Calculated properties

We ran r²SCAN+rVV10 on a neutral Ge atom on C's site in adsorbate-free diamond(001)-2×1 (surface supercell of 1.01 nm²) (remark: this method missed its lab check; its electronic state is in doubt) and found that its energy change on moving the atom from the ninth to the second layer is -3.24 eV and its segregation energy from the ninth to the third atomic layer (between the dimer rows), negative if favourable is -2.58 eV.
When a neutral Al atom on C's site in adsorbate-free diamond(001)-2×1 (surface supercell of 1.01 nm²) is calculated with r²SCAN+rVV10 (remark: this method missed its lab check; a structure isn't fully relaxed; includes a rearrangement of the surface; its electronic state is in doubt; the dopant has lost some of that site's bonds), the energy change on moving the atom from the ninth to the second layer is -4.80 eV.